First-principles data

crystal	symmetry	case	method	remark	electron affinity [eV]
SnS2	-	antimony dopant on a sulfur site (SbS) in a sheet, 1 out of 24	HSEsol	doubtful	5.97
InRhO3	Pnma	(001) surface, 7.9 Å film	DFT-r2SCAN	-	4.46
WNbLiO6(100)	P-421m, #113	7.0 Å thin film	r2SCAN+rVV10	-	4.89
InCaBr3	-	slab cut parallel to the (010) plane, thickness ~14 Å, Li replacing the outermost In atoms	HISS+SOC	-	2.48
TiInTlF6(010)	Cm, #8	9.1 Å thin film	DFT-r2SCAN	-	3.98
GaS2	P-1, #2	two-dimensional structure, layer number N = 1	rSCAN	-	3.76
InKTe2(100)	I4/mcm, #140	4.3 Å thin film	DFT-PBEsol	-	3.41
MgKSbCl6(11-20)	P312, #149	10.0 Å thin film	DFT-r2SCAN	-	3.70
SrCF	C2/m	(010) surface, 10.2 Å film	PBEsol+D3(BJ)	-	1.28
Rb2KRhF6	Fm-3m	(110) surface, 9.4 Å film	DFT-PBEsol	-	2.78
NaBeSb	P63/mmc	(11-20) surface, 8.3 Å film	DFT-HSE06	-	3.09
Zn3Hg2Se4Te(010)	R3m, #160	4.2 Å thin film	DFT-PBEsol	-	3.87
PtTl2Cl6(111)	Fm-3m, #225	5.6 Å thin film	DFT-HSE06	-	4.36
KGaH2	Cmcm	(001) surface, 18.0 Å film	DFT-HSE06	-	2.68
Co2CuAs2O8(001)	P-1, #2	18.7 Å thin film	DFT-r2SCAN	-	6.30
ordered Zr0.75Ti0.25S2	R-3m, #166	two-dimensional structure, 3 ML	rev-vdW-DF2	-	5.83